Within PBEsol, In2CrTeO8 [Cmmm, no. 65] is found to have a cell volume per atom of 11.7 A^3/atom.

Within HISS, a cobalt-on-silicon substitution (next to 3 Ge and 1 Sn) in Si$_2$GeSn [R-3m] (1 in 16) is found to have a density of states within about 0.4 eV of the Fermi energy of 0.105 states/eV per atom.

Within LDA, Y$_6$GaTe$_5$ [C2/m] is found to have a calculated E$_{gap}$ of 0.00 eV.

Within r2SCAN, an erbium-on-lead substitution in PbSe$_2$ [I4/mcm] (1 in 8) (remark: doubtful) is found to have a total magnetic moment per cell of 2.848 μB and a largest single-site spin moment (m$_{max}$) of 2.666 μB.

Zr4GaSi [I422] was studied in mBEEF, where its density of states within about 0.4 eV of the Fermi energy equals 0.822 states/eV per atom.

A (110)-oriented surface of KSrRhH$_6$ [F-43m] (10.8 Å film) was studied in r2SCAN+D3(BJ)-ATM, where its calculated E$_{gap}$ equals 3.16 eV.

A magnesium-on-aluminum substitution (next to 5 As and 1 P) in GaAl$_6$P$_3$As$_4$ [C2/m] (1 in 18) was studied in r2SCAN, where its density of states within about 0.4 eV of the Fermi energy equals 0.340 states/eV per atom.

Within HSE06, a gold-on-copper substitution in Pt$_2$CuAl [P4/mmm] (1 in 8) is found to have a density of states within about 0.4 eV of the Fermi energy of 0.168 states/eV per atom.

A (110)-oriented surface of SrGa$_2$Al [Pnma] (9.1 Å film) was studied in r2SCAN+D3(BJ), where its work function φ equals 3.52 eV.

Within PBEsol, In$_2$SeS [P2/m] is found to have a compression modulus of 33 GPa.

Within r2SCAN, a cadmium-on-copper substitution (site 1 of 2) in AgCu$_2$O$_4$ [P-1] (25% Cd) is found to have a density of states within about 0.4 eV of the Fermi energy of 0.324 states/eV per atom.

Within HSE06, a (11-20) surface slab of BaPdAgZn (about 9 Å thick, with Au for the outermost Ag) is found to have a density of states within about 0.2 eV of the Fermi energy of 0.320 states/eV per atom.

A (110)-oriented surface of FeIr$_2$Ni$_8$ [C2/m] (6.8 Å film) was studied in r2SCAN, where its density of states within about 0.2 eV of the Fermi energy equals 0.922 states/eV per atom, its DOS spin polarization near E$_F$ equals -55.05 % and its largest single-site spin moment (m$_{max}$) equals 3.262 μB.

Within LDA, the (100) surface of B5N4P [I-4] (9.0 Å film) is found to have a calculated direct gap E$_g$,dir of 1.573 eV.

A (100)-oriented surface of CaHf$_2$Ir$_2$ [I4/mmm] (6.6 Å film) was studied in optB86b-vdW, where its work function φ equals 3.96 eV.

A (100) film of Ti2In5 (about 10 Å thick, with Ga for the outermost In) was studied in r2SCAN, where its density of states within about 0.2 eV of the Fermi energy equals 0.628 states/eV per atom, its DOS spin polarization near E$_F$ equals 14.27 % and its largest single-site spin moment (m$_{max}$) equals 1.129 μB.

Within HSEsol+SOC, a (11-20)-oriented surface of LaTaSi$_3$ [P6$_3$/mmc] (12.4 Å film) is found to have a calculated E$_{gap}$ of 0.00 eV.

chalcopyrite BeGeAs$_2$ was studied in r2SCAN, where its enthalpy of formation equals -0.25 eV atom⁻¹.

Within PBEsol, a (010)-oriented surface of CsSnFBr$_2$ [P2$_1$/m] (6.6 Å film) is found to have a surface energy σ of 0.20 J m-2.

Within SCAN+rVV10, Sc$_4$GaN$_5$ [Immm] is found to have an average electron effective mass of 0.32 m_0.

Sc substituting for Lu (site 2 of 3) in Lu2Te3 [R-3] (1 in 12) was studied in N12, where its calculated largest E$_g$ near the Fermi energy equals 0.800 eV and its calculated highest occupied to lowest unoccupied eigenvalue gap equals 0.800 eV.

Within EAM (force field), MgZrCo [Cmcm] (remark: doubtful: it relaxed to a cell whose proportions differ from the given one's by over 8%; without LO-TO splitting) is found to have a highest-frequency Γ mode without LO–TO splitting of 334 1/cm.

A neutral Zr-on-Cu antisite (next to 1 Cu, 2 S, 2 Te and 2 Zr) in Cu2ZrSTe2 [P-1] (24-atom cell) was studied in LDA (remark: doubtful), where its total magnetic moment per cell equals 0.000 μB and its largest single-site spin moment (m$_{max}$) equals 0.000 μB.

Within r2SCAN, a neutral Sc vacancy (site 3 of 3) in Sc5Rh6Ga [Immm] (24-atom cell) is found to have a density of states within about 0.4 eV of the Fermi energy of 0.328 states/eV per atom.

A (001)-oriented surface of MnSe$_2$O$_5$ [C2/c] (5.1 Å film) was studied in HSE06, where its total magnetic moment per atom equals 0.62 μB/atom.

Within PBEsol, Li substituting for Ag in Ag4In [I4/m] (6.25% Li) (remark: doubtful) is found to have a density of states within about 0.4 eV of the Fermi energy of 0.266 states/eV per atom.

A (110)-oriented surface of Sc$_3$Co$_2$Pd [P4/mmm] (8.9 Å film) was studied in r2SCAN+rVV10, where its work function φ equals 4.04 eV.

Within HSE06, Sr2CdPAs [Cmc21] is found to have a calculated E$_{gap}$ of 1.32 eV.

Within r2SCAN, a (010)-oriented surface of CaMnF$_6$ [C2/m] (11.4 Å film) is found to have an ionization potential of 8.31 eV.

Within TM, NbTi2Si3C6 [P3m1] is found to have a density of states within about 0.4 eV of the Fermi energy of 0.253 states/eV per atom.

Within PBEsol, a (111)-oriented surface of Sr$_2$Ca$_6$Ir [Fm-3m] (6.5 Å film) (remark: doubtful) is found to have a work function φ of 2.74 eV.

A (11-20)-oriented surface of YSeF [P6$_3$/mmc] (3.9 Å film) was studied in r2SCAN, where its ionization potential equals 6.76 eV.